DFT results

ordered CdGe0.5Si0.5As2 (#82), at a pressure of 1.5 GPa | HSE06 | theoretical smallest direct gap: 1.072 eV